Computed values

formula & symmetry & system & functional & remark & substitution energy E$_{sub}$ [eV] \\
\hline
ε-Fe$_{5}$Al$_{8}$ & - & substitutional thallium impurity at the aluminum site (12-fold site), 1-in-16 replacement & r2SCAN & - & 2.66 \\
laitakarite (Bi$_{4}$Se$_{3}$) & - & substitutional germanium impurity at the bismuth site (6-fold site), 1-in-16 replacement & r²SCAN+SOC & doubtful: it includes the strain energy of another functional's geometry & 0.35 \\
blue gold (AuIn$_{2}$) & - & substitutional molybdenum impurity at the gold site, 1-in-8 replacement & r2SCAN & doubtful & 2.49 \\
tetragonal rhodium nickel silicide RhNiSi$_{2}$ & P4mm & substitutional cobalt impurity at the nickel site, 1-in-8 replacement & SOGGA & doubtful: it includes the strain energy of another functional's geometry & 0.31 \\
monoclinic Ge$_{3}$SiC & Cm & substitutional boron impurity at the carbon site (next to 3 Ge and 1 Si), 1-in-6 replacement & PBEsol & - & -1.04 \\
YInO3 & P63cm & Nb substituting for In, 1 in 6 & PBEsol & - & -1.96 \\
damiaoite (PtIn$_{2}$) & - & substitutional mercury impurity at the indium site, 1-in-16 replacement & LDA & doubtful: it includes the strain energy of another functional's geometry & 0.66 \\
monoclinic cadmium mercury telluride CdHg$_{6}$Te$_{7}$ & Cm & substitutional iodine impurity at the tellurium site (site 2 of 7), 1-in-21 replacement & MACE-MPA-0 (machine-learned potential) & - & -0.12 \\
monoclinic Sn$_{3}$Si$_{5}$Ge$_{8}$ & Pm & substitutional boron impurity at the silicon site (site 3 of 5), 1-in-10 replacement & HSE06 & doubtful: it includes the strain energy of another functional's geometry & 1.31 \\
monoclinic niobium tungsten sulfide NbWS$_{4}$ & Cm & substitutional tantalum impurity at the niobium site (site 1 of 2), 1-in-6 replacement & MACE-MPA-0 (machine-learned potential) & doubtful: it includes the strain energy of another functional's geometry & -0.33 \\
WC-type NbN & P$\bar{6}$m2 & substitutional tin impurity at the niobium site, 1-in-18 replacement & PET-OMat-S (machine-learned potential) & - & 4.89 \\
HfPdCuGa & F-43m & Mo substituting for Hf, 1 in 8 & LDA & doubtful: it includes the strain energy of another functional's geometry & 2.20 \\
alpha-Cs2CdI4 & P21/m & Ca substituting for Cd, 1 in 4 & r2SCAN & - & -2.64 \\
monoclinic Ti$_{3}$C$_{2}$N & C2/m & substitutional hafnium impurity at the titanium site (site 2 of 2), 1-in-15 replacement & MACE-MPA-0 (machine-learned potential) & - & 0.10 \\
AgCNS & Pnnm & Hg substituting for Ag, 1 in 8 & LDA & doubtful: it includes the strain energy of another functional's geometry & 1.18 \\
Hf2TaSnS8 & P3m1 & La substituting for Hf (site 2 of 2), 1 in 8 & optB88-vdW & doubtful: it includes the strain energy of another functional's geometry & 1.82 \\
tetragonal Mg$_{5}$GaSn intermetallic & P4/mmm & substitutional cadmium impurity at the gallium site, 1-in-8 replacement & PBEsol & - & 0.33 \\
Ti2Ga & I4/mmm & Sn substituting for Ga, 1 in 9 & MACE-MPA-0 (machine-learned potential) & - & 0.30 \\
monoclinic LaSc$_{2}$Rh$_{9}$ intermetallic & C2/m & substitutional nickel impurity at the rhodium site (12-fold site), 1-in-27 replacement & WC & doubtful: it includes the strain energy of another functional's geometry & -0.08 \\
hexagonal zirconium palladium antimonide ZrPd$_{2}$Sb & P6$_{3}$/mmc & substitutional gallium impurity at the antimony site, 1-in-8 replacement & MACE-MPA-0 (machine-learned potential) & - & -0.31 \\
tetragonal SrHfO$_{3}$ & I4/mcm & substitutional gold impurity at the hafnium site, 1-in-8 replacement & LDA & doubtful: it includes the strain energy of another functional's geometry & 11.85 \\
hexagonal Ba$_{3}$Al$_{5}$ intermetallic & P6$_{3}$/mmc & substitutional indium impurity at the aluminum site (3-fold site), 1-in-20 replacement & HSE06 & - & -0.41 \\
cubic magnesium vanadium oxide Mg$_{2}$VO$_{4}$ & Fd$\bar{3}$m & substitutional indium impurity at the magnesium site, 1-in-8 replacement & HSE06 & doubtful: the cells may be in different spin or electronic states, so their differences needn't come from the stated change & 4.08 \\
rhombohedral yttrium indium selenide YInSe$_{2}$ & R$\bar{3}$m & substitutional hafnium impurity at the yttrium site, 1-in-7 replacement & PBEsol & - & 2.07 \\